Computed values

With r2SCAN-L, we obtain for NiTiBaAs$_2$ [I$\bar{4}$m2, No. 119] a volume of 21.8 Å³/atom.
With PBEsol, we obtain for Co$_2$MnMg [P4/mmm, No. 123] ((001) biaxial strain, ε = -2.25%) a volume of 11.8 Å³/atom.
Calculations on Cu$_2$ScMg [P4/mmm, No. 123] with vdW-DF3-opt2 yield a volume of 16.1 Å³/atom.
With PBEsol, we obtain for HgZn$_5$O$_6$ [C2/m, No. 12] a volume of 10.5 Å³/atom.
Calculations on Al2SnGeSe3S [Cm] with LAK (remark: doubtful: it relaxed to a cell whose proportions differ from the given one's by over 8%) yield a volume of 26.9 Å³/atom.
With BLYP, we obtain for Sn6Se5Te [C2/m] a volume of 31.3 Å³/atom.
Calculations on BiScO$_4$ [Cmmm, No. 65] with LDA yield a volume of 12.5 Å³/atom.
With PBEsol, we obtain for HfTi2S3 [P-62c] a volume of 15.2 Å³/atom.